Simulation summary

The [3-31] step on the (110) surface of tungsten disilicide (WSi2) (C11b, no reconstruction, single-height step) was studied in r2SCAN+rVV10 on rescaled PBEsol geometries (remark: this method missed its lab check; not converged with the slab's thickness or the k-mesh; the unreconstructed terrace may be unstable against steps; sensitive to numerical error, as the lowest step costs so little), where its step line energy normalised by that of a step running along [1-10] equals 352.05.

A Cr atom occupying an Al lattice site in Al3Ru2 (I4/mmm) (most favorable crystallographically distinct site) was studied in PBEsol on r2SCAN geometries (remark: not checked against measurements), where its defect formation energy of dissolved Cr, chemical potentials fixed by bulk Cr and bulk Al equals 1.69 eV.

gaseous Pt(vtms)(CO)2 (name: dicarbonyl(vinyltrimethylsilane)platinum) was studied in ωB97X-D3(BJ), where its length of the shortest bond between central Pt and ligand C equals 1.936 angstrom, its maximum Pt–C distance (central atom to ligand) equals 2.128 angstrom, its carbon–platinum–carbon angle equals 109 deg, its smallest C-Pt-vtms angle equals 125 degrees and its largest C-Pt-vtms angle equals 127 degrees.

Within HSE, Sc on Si's site next to a vacancy of C in 4H-SiC (P63mc) (on the hexagonal site of C and the quasi-cubic site of Si, net spin 1 μB at charge 0 and 0 μB at charge -1) (remark: the spin is unsure) is found to have a total mass-weighted distortion ΔQ (0/-1) of 1.17 amu^½ Å and a peak atomic displacement for the 0/-1 charge-state pair of 0.10 angstrom.

W (bcc) sigma-5 (210)[001] symmetric tilt boundary containing Ta (solute at its minimum-energy site, area per solute 0.90 nm²) was studied in r²SCAN, where its shortest Ta-W distance from the solute equals 2.78 angstrom, its Bader charge on the Ta solute atom equals 0.89 e and its Voronoi volume of the Ta solute equals 19.0 Å^3.

SiCl on the Si-terminated (110) surface of Mo3Si precovered with 8.9 C/nm² (1.35 nm² surface supercell) was studied in optB88-vdW//rev-vdW-DF2 (remark: the same calculation in rev-vdW-DF2 missed its lab check on clean surfaces; the surface itself rearranges; the layer rearranges into a higher form than its reference, and a lower one may exist; may include a further rebuilding of the surface; the clean surface was searched harder than the layer), where its E_ads − E_ads(clean surface), positive if weaker equals 0.62 eV.

An unsupported (100) film with a thickness of 1.24 nm, made of cobalt disilicide (CoSi2) (Fm-3m) (9 atomic layers thick, Si-terminated top and bottom, top side covered with 7.1 ordered O adatoms per nm²) was studied in r²SCAN (remark: magnetic here, unlike the bulk, perhaps spuriously), where its max. site magnetic moment equals 0.33 μB, its minimum local magnetic moment (negative if antiparallel to the largest) equals -0.02 μB and its net total of the atom-resolved magnetic moments (15-atom cell) equals 0.55 μB.

Within r2SCAN with half a core hole, an O atom (of a hydroxyl; neighbours Zn at 1.94 Å (which has 4 O), Zn at 2.14 Å (5 O), Zn at 2.16 Å (4 O); H at 0.967 Å; 0.97 Å from the defect) at interstitial H (charge +1; as a hydroxyl; nearest metals Zn at 2.5 Å, Zn at 2.6 Å, Zn at 2.6 Å, Zn at 2.9 Å and Zn at 3.0 Å) in a-In–Ga–Zn–O with cation ratio In:Ga:Zn = 1:1:2 (remark: such values missed their lab check; a learned potential made the glass; includes a lasting rearrangement of the glass) is found to have a chemical shift of the O K absorption edge onset vs. the same atom with the defect absent of 1.92 eV and a defect-induced shift of the same atom's O K-edge absorption centroid of 1.66 eV.

A P atom occupying a N lattice site complexed with interstitial Ga in hexagonal gallium nitride (net magnetization 0 μB (q = +3), 1 μB (q = +2), metastable geometry for q = +2) was studied in r²SCAN (remark: one charge is never the lowest (negative U); such barriers missed their lab check, and real ones can be far lower), where its classical barrier for hole capture at charge state +2 (configuration-coordinate diagram) equals 0.37 eV.

Within r²SCAN, He_i at the 90° Shockley partial in silicon (Si) (Fd-3m) (Burgers vector 1/6⟨112⟩, line along ⟨110⟩, glide plane (111), core structure: glide set, with the double-period reconstruction, one defect per 15.4 Å of line) (remark: this method missed its lab check) is found to have a defect–dislocation interaction energy at defect charge q = 0, with attraction counted as positive of 0.56 eV.

the gas-phase ion-pair formation e⁻ + SnH3(hmds) → SnH2(hmds)⁺ + H⁻ + e⁻ (hmds: bis(trimethylsilyl)amido) was studied in ωB97M-V//ωB97X-D3(BJ) (remark: not checked against measurements), where its minimum energy thermochemically required for the reaction at 0 K equals 8.85 eV.

One Ar atom in amorphous La2Si2O7 (at one cell's bottleneck, in a ring of 2 La, 4 Si and 6 O atoms, centred 1.58 Å from the nearest atom of the undisturbed glass, closest contact Ar to Si 2.64 Å) was studied in r2SCAN+rVV10 (remark: not checked against measurements; a learned potential made the glass; bonds of the glass change; one of the path's saddles is unconfirmed, so the barrier may be too low), where its gas permeation barrier, taken as the maximum insertion energy along the easiest path through the glass with respect to the free gas equals 3.16 eV, its diffusion barrier (highest point on the lowest-barrier path through the glass, relative to the lowest-energy site) equals 3.03 eV and its ZPE correction to the activation energy of permeation equals 0.03 eV.

interstitial H near the Si(001)/SiO2 interface (distance to interface 1 = 0.6 Å, in a-SiO2, CN(Si) = 2 at q = +1, CN(Si) = 1 at q = -1) was studied in HSE (remark: one site in one model; its rebonding leaves an atom further out short of a bond; its depth differs with its charge; this method missed its lab check), where its disproportionation energy U_eff for 2 D^q → D^(q+1) + D^(q−1), q = 0 equals -0.13 eV.

Within PBEsol on HSE06 geometries, a Hf atom occupying an Al lattice site complexed with a Zn atom occupying an Al lattice site in sapphire (alumina) (charge +1, spin 1/2, about C1 symmetry, nucleus: Zn with 6 O at 1.91 to 2.19 Å, part of the defect, 1.95 Å from the atom with the most spin) (remark: HSE06, which gave the structure, may spread the hole too far) is found to have a zinc-67 nuclear quadrupole coupling constant (NQCC) of 29.8 MHz and a Voronoi spin population of the atom of 0.117 electrons.

Within r2SCAN on r2SCAN+rVV10 geometries, one Ar atom in amorphous CaMgSi2O6 network (at one cell's bottleneck, in a ring of 1 Ca, 2 Mg, 3 Si and 6 O atoms, centred 1.53 Å from the nearest atom of the undisturbed glass, closest contact Ar to O 2.50 Å) (remark: not checked against measurements; a learned potential made the glass; bonds of the glass change) is found to have a gas permeation barrier, taken as the maximum insertion energy along the easiest path through the glass with respect to the free gas of 3.65 eV and a diffusion barrier (highest point on the lowest-barrier path through the glass, relative to the lowest-energy site) of 2.73 eV.

A Zn atom (neighbours O at 2.02, 2.03, 2.05, 2.08 and 2.12 Å; nearest metal Zn at 2.92 Å; 3.69 Å from the defect) at interstitial H (charge +1; as a hydroxyl; nearest metals In at 2.7 Å, Zn at 2.7 Å, In at 2.8 Å, In at 2.9 Å and In at 3.2 Å) in non-crystalline In-Zn oxide of metal composition In:Zn = 5:1 was studied in LAK on r2SCAN geometries (remark: such values missed their lab check; a learned potential made the glass; includes a lasting rearrangement of the glass), where its ⁶⁷Zn quadrupole coupling constant (C_Q) equals 20.2 MHz and its asymmetry parameter η of the electric field gradient tensor equals 0.27.

The reaction O-Ge(OEt)3* + Te(SiMe3)2 → O-Ge(OEt)2(Te(SiMe3))* + SiMe3(OEt) (ligand swap with a co-reactant; following O-H* + Ge(OEt)4 → O-Ge(OEt)3* + EtOH; the grafted Ge is bonded to one O of the surface) on α-cristobalite SiO2(101) slab with 4.9 single Si–OH groups per square nanometer of surface (1.63 nm² surface cell) was studied in r2SCAN+rVV10, where its highest occupied level of the slab relative to the vacuum level before the reaction equals -7.24 eV, its energy of the slab's lowest unoccupied state relative to the vacuum level before reaction equals -1.27 eV and its change in outward electric dipole moment per cell on forming the activated complex from the unreacted surface equals 0.49 e Å.

cyclo[C(CHC)CH(O)CHCHCH] adsorbed on Rh(100) was studied in rev-vdW-DF2, where its closest C(ads)–Rh(surf) contact equals 1.96 angstrom, its closest O(ads)–Rh(surf) contact equals 2.08 angstrom, its longest C-C bond length in the adsorbate equals 1.53 angstrom and its length of the C–O bond in the adsorbed state equals 1.42 angstrom.

the Hf site occupied by Y in a stack of amorphous HfO2 between two TiN(001) contacts with an extra 5.2 O per nm² (2.8 Å from the outermost atomic plane of the electrode at interface 1, coordinated by 1 N and 7 O, 8.6×10¹³ cm⁻²) was studied in LAK (remark: one site in one model; only its sign was checked against measurements), where its shift of the metal/oxide barrier for electrons (positive toward higher effective work function) equals 0.12 eV.

Within PBE0-D3(BJ)/SMD//B3LYP-D4, the aqueous cleavage of the In-O bond of In(OH)2(H2O)-OSn(OH)3 (a cluster model of an oxide of In, Ga, Zn or Sn, such as IGZO or ITO) by HF with H3O⁺ (1 M pre-complexed etchant, +3 explicit H2O, new metal-ligand bond forms first) (remark: this method missed its lab check; the change with temperature is unreliable; the metal has fewer neighbors than in many solids, so may react far more easily than its film; the metal may hold too few waters; ωB97M-V's barriers on metals are below measured ones; forms with a further bridge, which can be much lower, were left out) is found to have a base-10 logarithm of the per-bond Eyring rate in s⁻¹ at 80 °C and a pre-associated etchant concentration of 1 mol L⁻¹ of 5.5.

An As atom occupying a P lattice site complexed with a P vacancy in cubic indium phosphide (F-43m) (ground-state configuration along the migration path) was studied in HSE (remark: a rival form or path lies close; the same calculation in r2SCAN missed its lab check), where its relaxation volume in charge state -1 with the Fermi level at the valence band maximum equals -19.7 Å^3 and its relaxation volume ΔV_rel of the -1 charge state, Fermi energy at the conduction band edge equals -33.9 Å^3.

An O atom (bonded to 1 In, 1 Ga and 1 Zn at 1.82 to 2.10 Å) in a-In–Ga–Zn–O with cation ratio In:Ga:Zn = 1:4:1 (defect-free quenched configuration #7) was studied in r2SCAN with semicore states (remark: such values missed their lab check; a learned potential made the glass), where its NQCC C_Q for ¹⁷O equals 5.71 MHz.

Within r²SCAN, an Al atom occupying an Y lattice site complexed with a N atom occupying an O lattice site in C-type yttrium oxide (charge +2, C1 symmetry, local vibrational mode: the 4th highest of 5) is found to have a squared amplitude of the normalised mass-weighted eigenvector on one O atom at a distance of 1.81 Å from the defect Al of 0.47, a fractional contribution of the defect's aluminum atom to the kinetic energy of the mode of 0.20, a fractional contribution of the defect's nitrogen atom to the kinetic energy of the mode of 0.08 and a tilt of the defect Al atom's oscillation direction away from ⟨110⟩ of 17 deg.

An O atom (bonded to 4 Zn; 3.87 Å from the defect) at an O vacancy (charge 0; the missing O was bonded to 1 Ga and 3 Zn; nearest metals Zn at 1.5 Å, Ga at 1.7 Å, Zn at 2.2 Å, Zn at 2.2 Å and Zn at 3.3 Å) in non-crystalline Ga-Zn oxide of metal composition Ga:Zn = 1:2 was studied in r²SCAN (remark: such values missed their lab check; a learned potential made the glass), where its NQCC C_Q for ¹⁷O equals 3.67 MHz and its asymmetry parameter η of the electric field gradient tensor equals 0.57.